Mg$_{2}$LaZnHg (Cmcm) was studied in r2SCAN (remark: doubtful: the cell and its end members may not have kept one structure), where its ΔE$_{mix}$ vs. I4/mmm Mg$_{2}$LaZn$_{2}$ and I4/mmm Mg$_{2}$LaHg$_{2}$ equals -2.706 meV per atom.